{"formula": "NiPd6Sb", "sg": "P4/nmm", "case": "double counting: fixed, bands: r2scan, kelvin: 600", "xc": "r2SCAN+DMFT at 600 K with a fixed double counting, paramagnetic", "DMFT bandgap Eg in the PM phase [eV]": 0.0, "largest long-lived local moment along one axis in paramagnetic DMFT [Bohr magnetons]": 0.63, "maximum root-mean-square z component of the instantaneous local moment in DMFT [Bohr magnetons]": 1.05}
{"formula": "Hf2FeRh2Sn2", "sg": "P-4m2", "case": "double counting: fixed, bands: r2scan, kelvin: 600", "xc": "r2SCAN+DMFT at 600 K with a fixed double counting, paramagnetic", "DMFT bandgap Eg in the PM phase [eV]": 0.0, "largest long-lived local moment along one axis in paramagnetic DMFT [Bohr magnetons]": 0.84, "maximum root-mean-square z component of the instantaneous local moment in DMFT [Bohr magnetons]": 1.77}